Computed values

r²SCAN predicts that a Ti atom (bonded to 3 N at 2.02 to 2.08 Å, 1 O at 2.18 Å and 1 Hf at 2.87 Å; in the electrode's outer plane) in a stack of MIM structure with a monoclinic HfO2(001) dielectric and TiN(111) electrodes (remark: one small model of the interface) has a Ti Bader charge (ground state) of 1.17 e.

r2SCAN on r2SCAN+rVV10 geometries predicts that a surface Ti atom (bonded to 4 O and 2 F; 1.9 Å below the surface's top heavy atom; one of 6 alike) of fluorinated rutile TiO2(110), with 5.2 terminal F and 5.2 bridging F per nm² (remark: one of several forms of this termination; the surface is metastable, as it has a lower form) has a Ti Bader charge (ground state) of 2.36 e.

r2SCAN on r2SCAN+rVV10 geometries predicts that a surface Ti atom (bonded to 8 Si, and to O of the adsorbate; 0.1 Å above the adsorbate-free surface's top heavy atom; one of 2 alike) beside intact adsorbed MoO2Cl2 on bare, unpassivated (001) surface of the C54 polymorph of TiSi2 (coverage 0.64 × 10¹⁴ cm⁻²) (remark: the thin slab distorts; the surface is metastable, as it has a lower form; partly dissociated, with a bond stretched by over 18%; at best metastable, as a reacted form is lower) has a Ti Bader charge (ground state) of 1.47 e, a Bader charge on Ti in the core-hole state, including the charge of the hole of 1.07 e and a range of initial-state Ti 2p3/2 core-level shifts among like atoms (max − min) of 0.24 eV.

r2SCAN on r2SCAN+rVV10 geometries gives a surface Ti atom (bonded to 5 N, and to C of the adsorbate; 0.2 Å above the adsorbate-free surface's top heavy atom) beside intact adsorbed tricarbonyl(1,3-cyclohexadiene)ruthenium on clean TiN(100) (coverage 0.86 × 10¹⁴ cm⁻²) a Ti Bader charge (ground state) of 1.82 e and a Bader charge on Ti in the core-hole state, including the charge of the hole of 1.44 e.